{"compound": "Cs2K2CdAsP", "space_group": "R3m", "method": "PBEsol", "harmonic mean of the directional hole effective masses [m0]": 1.252, "polycrystalline shear modulus in the Voigt-Reuss-Hill approximation [GPa]": 6.30, "Young's modulus (Voigt–Reuss–Hill average) [GPa]": 16.59, "highest Gamma-point phonon wavenumber of the calculated cell [cm^-1]": 333.4, "Cs₂K₂CdP₂–Cs₂K₂CdAs₂ mixing energy (R-3m endmembers as reference) [meV atom⁻¹]": 0.763, "ν (Hill average)": 0.316}
{"compound": "CaRhSb₂", "space_group": "P4/nmm, #129", "system": "(100) surface, 6.5 Å film", "method": "BLYP", "work function Φ [eV]": 3.56}
{"compound": "CoPd2", "space_group": "C2/m", "method": "r2SCAN", "DOS within ~0.2 eV of EF [states/eV per atom]": 0.769, "spin polarization near the Fermi level [%]": -68.68, "maximum local spin moment [μB]": 2.264}
{"compound": "Co₂FeMnNi₄", "space_group": "P-4m2, #115", "system": "Au_Ni (next to 4 Co, 2 Fe, 2 Mn and 4 Ni), 1 in 16", "method": "PBEsol", "DOS within ~0.4 eV of EF [states/eV per atom]": 1.061, "spin polarization near the Fermi level [%]": -9.82, "net magnetic moment of the simulation cell (spin only) [μB]": 43.58, "maximum local spin moment [μB]": 3.012}
{"compound": "Co₂Fe₆Mn₃Ni₄", "space_group": "P-1, #2", "method": "N12", "remark": "doubtful: it includes the strain energy of another functional's geometry", "E_form [eV atom⁻¹]": 0.03}
{"compound": "S₇SeTa₃W", "space_group": "Cm, #8", "system": "N_S (site 6 of 7), 1 in 21", "method": "BEEF-vdW", "substitutional energy [eV]": 1.39}
{"compound": "Ta3Si2", "space_group": "P4/mbm", "system": "neutral Si vacancy, 30-atom cell", "method": "HSE06", "DOS within ~0.4 eV of EF [states/eV per atom]": 0.353}
{"compound": "tetragonal BCr₂", "method": "PBEsol+DMFT", "largest long-lived d-shell local moment in the paramagnetic state [μB]": 0.200, "largest instantaneous d-shell magnetic moment [μB]": 1.911, "ratio of the quasiparticle effective mass to the band mass": 1.250}
{"compound": "Co₈NbTa₂Ti", "space_group": "Pmm2, #25", "system": "Ti_Ta× (next to 12 Co, 2 Ta and 2 Ti), 24-atom cell", "method": "WC", "DOS within ~0.4 eV of EF [states/eV per atom]": 1.516, "spin polarization near the Fermi level [%]": -16.31, "net magnetic moment of the simulation cell (spin only) [μB]": 7.114, "maximum local spin moment [μB]": 0.567}
{"compound": "Fe₁₃Ga₂In", "space_group": "Amm2, #38", "method": "PBEsol+DMFT", "largest long-lived d-shell local moment in the paramagnetic state [μB]": 2.349, "largest instantaneous d-shell magnetic moment [μB]": 2.628}
{"compound": "C₃NH₅Br", "space_group": "P-1, #2", "system": "sheet, 2 layers", "method": "HSE06+D3", "remark": "doubtful", "harmonic mean of the directional hole effective masses [m0]": 6.134}
{"compound": "AlCo₄Ti₅", "space_group": "P4/mmm, #123", "system": "(110) surface, 8.1 Å film", "method": "EAM (force field)", "E_surf [J/m2]": 1.58}
{"compound": "Hf₃InTi₂", "space_group": "Cmmm, #65", "method": "r2SCAN", "volume [Å3/atom]": 20.4}
{"compound": "Al₅Ni₄Ti", "space_group": "P4/mmm, #123", "method": "MEAM (force field)", "remark": "doubtful: it relaxed to a cell whose proportions differ from the given one's by over 8%", "volume [Å3/atom]": 12.9}
{"compound": "As₂MgO₆", "space_group": "P-31m, #162", "system": "(11-20) surface, 7.2 Å film", "method": "PBEsol", "E_vac − E_VBM [eV]": 7.60}
{"compound": "Ag₂CaGa₂", "space_group": "P4/nmm, #129", "method": "PBEsol", "volume [Å3/atom]": 20.1}
{"compound": "Hf₃N₇Zr₄", "space_group": "R3, #146", "system": "V_Zr× (site 1 of 2), 28-atom cell", "method": "PBEsol", "DOS within ~0.4 eV of EF [states/eV per atom]": 0.247}
{"compound": "Cr3Si-type GeV₃", "system": "Rh_V, 1 in 24", "method": "r2SCAN-L", "remark": "doubtful: it includes the strain energy of another functional's geometry", "substitutional energy [eV]": -0.93}
{"compound": "ClCsF₂", "space_group": "Pnnm, #58", "system": "(001) surface, 9.7 Å film", "method": "HSE06", "average nearest-neighbor distance ⟨dNN⟩ [Å]": 2.126, "slab thickness d between the centres of the outermost atoms [Å]": 7.342, "shortest interatomic distance [Å]": 1.842}
{"compound": "Al₄Cl₄SSe₃", "space_group": "P3m1, #156", "method": "PBEsol+D3", "electron effective mass m* [m0]": 0.28}
{"compound": "MoNb₇", "space_group": "I4/mmm, #139", "system": "(100) surface, 11.5 Å film", "method": "r2SCAN", "average nearest-neighbor distance ⟨dNN⟩ [Å]": 2.771, "slab thickness d between the centres of the outermost atoms [Å]": 9.183, "shortest interatomic distance [Å]": 2.707}
{"compound": "YLF (F₄LiY)", "method": "PBEsol", "E_form [eV atom⁻¹]": -3.78}
{"compound": "Sr5Se4Te", "space_group": "I4/m", "system": "(100) surface, 9.9 Å film", "method": "PBEsol+D3(BJ)", "remark": "doubtful: it includes the strain energy of another functional's geometry", "E_surf [J/m2]": 0.81}
{"compound": "HfZrCTe", "space_group": "P-3m1", "system": "Ta substituting for Hf, 1 in 8", "method": "r2SCAN", "DOS within ~0.4 eV of EF [states/eV per atom]": 0.273}